Computed values

## ZrCuSb in P63/mmc, No. 194
DFT-r2SCAN results
net magnetization: 0.00 μB/atom

## ScAgZnAsP in P3m1
DFT-PBE results
net magnetization: 0.00 μB/atom

## Li2BeZnP2 in P4/nmm, No. 129
DFT-r2SCAN results
net magnetization: 0.00 μB/atom

## ThTeO5 in C2/c, No. 15
DFT-r2SCAN results
net magnetization: 0.00 μB/atom

## Ca2Pt2Ge in C2/c
DFT-r2SCAN results
net magnetization: 0.00 μB/atom

## Ca4NiBN4 in P4/mmm, No. 123
DFT-r2SCAN results
remark: the magnetic order is undecided
net magnetization: 0.10 μB/atom

## Li8TeO6 in R-3, No. 148
DFT-r2SCAN results
net magnetization: 0.00 μB/atom

## CuNH2 in Cmcm, No. 63
optB86b-vdW results
net magnetization: 0.00 μB/atom